Computed values

Within r2SCAN+rVV10, PrZrCl7 (space group P-1) is found to have a formation energy of -2.40 eV atom⁻¹. RaHfO3 (space group Pm-3m) was studied in r²SCAN, where its formation energy equals -3.57 eV atom⁻¹. Zn3Be2O5 (space group P21) was studied in r²SCAN, where its formation energy equals -2.14 eV atom⁻¹. Within r2SCAN+rVV10, CuC (space group Cmcm) is found to have a formation energy of 0.76 eV atom⁻¹. ScVGe (space group P-62m) was studied in PBEsol, where its formation energy equals -0.56 eV atom⁻¹. Mn7As3 (space group P4/nmm) was studied in r2SCAN+rVV10, where its formation energy equals -0.34 eV atom⁻¹. Al6Ge (space group P21/m) was studied in r²SCAN, where its formation energy equals 0.03 eV atom⁻¹. Na3PbTe (space group R-3m) was studied in r2SCAN+rVV10, where its formation energy equals -0.72 eV atom⁻¹. Within r2SCAN+rVV10, Fe5AsN4 (space group P-3m1) is found to have a formation energy of -0.02 eV atom⁻¹. magnesium hafnate (space group R3c) was studied in r²SCAN, where its formation energy equals -3.44 eV atom⁻¹. Within r2SCAN+rVV10, Ni5SbTe7 (space group C2/m) (treated as non-magnetic) is found to have a formation energy of -0.23 eV atom⁻¹. RhMo2Te4 (space group P1) was studied in HSE06+D3, where its formation energy equals -0.36 eV atom⁻¹. Within r²SCAN, TiIrZn (space group P-3m1) is found to have a formation energy of -0.71 eV atom⁻¹. V3PdSb3 (space group C2) was studied in r2SCAN+rVV10, where its formation energy equals -0.21 eV atom⁻¹. Within r²SCAN, Au2GeMoO6 (space group C2221) is found to have a formation energy of -1.27 eV atom⁻¹. NiAuB (space group Cmcm) was studied in r²SCAN, where its formation energy equals -0.16 eV atom⁻¹. Ba2Fe3O6(O2) (space group I222) was studied in HSE06, where its formation energy equals -1.92 eV atom⁻¹. Within r²SCAN, BaSr3Fe6O12Te2 (space group C2/m) is found to have a formation energy of -2.06 eV atom⁻¹. Al2Te3 (space group C2/m) was studied in r2SCAN+rVV10, where its formation energy equals -0.50 eV atom⁻¹. Experiment gives Al2Te3 (phase not stated) a formation enthalpy of -78 kcal/mol (298 K, combustion microbomb calorimetry). Within r2SCAN+rVV10, AgCu2AsO4 (space group P-1) is found to have a formation energy of -0.78 eV atom⁻¹. Within r²SCAN, Sn3Si (space group I-42d) is found to have a formation energy of 0.09 eV atom⁻¹. Within r²SCAN, Mn3MoN4 (space group P3m1) is found to have a formation energy of -0.61 eV atom⁻¹. Within r²SCAN, W4MoSi (space group P4/nmm) is found to have a formation energy of -0.12 eV atom⁻¹. Within r2SCAN+rVV10, plumbic oxide (space group Fm-3m) is found to have a formation energy of -0.93 eV atom⁻¹. In experiments on PbO2 (rutile, P42/mnm), the formation enthalpy is -277 kJ/mol (298 K). SnMo2O7 (space group Cmmm) was studied in r2SCAN+rVV10, where its formation energy equals -1.86 eV atom⁻¹. Ba2SmMgN3 (space group P21/m) was studied in r2SCAN+rVV10, where its formation energy equals -1.01 eV atom⁻¹. Fe2GaIrO6 (space group Ibca) was studied in r2SCAN+U, where its formation energy equals -1.56 eV atom⁻¹. BaAg4O3 (space group Pbcm) was studied in r²SCAN, where its formation energy equals -0.85 eV atom⁻¹. Hf3In2Ga (space group I4mm) was studied in r²SCAN, where its formation energy equals -0.33 eV atom⁻¹. Zn3Be3Se4S2 (space group I-42d) was studied in r²SCAN, where its formation energy equals -0.94 eV atom⁻¹. Cr7PdGa4 (space group P4/mmm) was studied in r²SCAN, where its formation energy equals -0.13 eV atom⁻¹. rutile GeO2 (space group P42/mnm) was studied in HSE06, where its formation energy equals -1.70 eV atom⁻¹. Measurements on GeO2 (P42/mnm) find a formation enthalpy of -2.0045 eV/atom (crII, 298.15 K).